[DD-r²SCAN] InGaZnO₄ (IGZO) in P2/m, no. 10, Re substituting for Ga, with its cations ordered, net spin 1 μB at charge +3 and 2 μB at charge +2 (remark: such values missed their lab check): Franck–Condon relaxation energy in charge state +3 after a vertical transition from charge state +2 = 1.03 eV, Huang–Rhys factor S for relaxation in charge state +3 from the geometry of charge state +2 = 24, effective phonon frequency ħΩ for charge state +3 in the +3/+2 configuration coordinate diagram = 39 meV, Franck–Condon relaxation energy in charge state +2 after a vertical transition from charge state +3 = 1.08 eV, Huang–Rhys factor S for relaxation in charge state +2 from the geometry of charge state +3 = 25, effective phonon frequency ħΩ for charge state +2 in the +3/+2 configuration coordinate diagram = 39 meV
[rev-vdW-DF2//r²SCAN+rVV10] amorphous SiO2 with 4.1 Si-CH3 per nm², reaction RuO4 → RuO4 (which only trades O with the surface, and is left with no bond to it), 1.45 nm² cell (remark: r2SCAN+rVV10 missed its lab check on barriers; a lower path may exist; may include the release of crowding strain; one patch of a glass that a learned potential made; the saddle may be that of another motion; the slab may have a lower form): energy of the transition state with respect to the separated reactants = 1.99 eV